1T-tantalum ditelluride in P3̄m1 was studied in r2SCAN+rVV10, where its formation energy from the elements equals -0.38 eV atom⁻¹.
Ag4In2SnSb in Pm was studied in HSE06, where its formation energy from the elements equals 0.04 eV atom⁻¹.
tetragonal Cu₂BaNb₂O₇ in I4/mmm was studied in MACE-MPA-0 (machine-learned potential), where its formation energy from the elements equals -2.19 eV atom⁻¹.
orthorhombic Zr₂TiCo₃Cu₆ in Cmcm was studied in r2SCAN+rVV10 (remark: doubtful: it includes the strain energy of another functional's geometry), where its formation energy from the elements equals -0.10 eV atom⁻¹.
Within LDA, rhombohedral Fe₆GaSi in R3̄m (remark: doubtful: it includes the strain energy of another functional's geometry) is found to have a formation energy from the elements of -0.20 eV atom⁻¹.
Within MACE-MPA-0 (machine-learned potential), monoclinic ordered LaZn₁.₅Hg₂.₅ in C2 is found to have a formation energy from the elements of -0.26 eV atom⁻¹.
WTiSn2Se8 in C2/m was studied in r²SCAN, where its formation energy from the elements equals -0.56 eV atom⁻¹.
Within vdW-DF2, hexagonal Ti₆NiAs₂ in P6̄2m (remark: doubtful: it includes the strain energy of another functional's geometry) is found to have a formation energy from the elements of -0.45 eV atom⁻¹.
trigonal Nb₃W₂Mo₄ in P3̄m1 was studied in r2SCAN-L, where its formation energy from the elements equals -0.10 eV atom⁻¹.
rhombohedral CuAlS₂ (copper aluminum disulfide) in R3m was studied in GGA-PBEsol, where its formation energy from the elements equals -0.73 eV atom⁻¹.
monoclinic ordered Zr₀.₅Ti₀.₅MnCo in Pc was studied in LDA (remark: doubtful: it includes the strain energy of another functional's geometry), where its formation energy from the elements equals -0.33 eV atom⁻¹.
Within WC, orthorhombic BeZn₃SeTe₃ in Amm2 (remark: doubtful: it includes the strain energy of another functional's geometry) is found to have a formation energy from the elements of -0.45 eV atom⁻¹.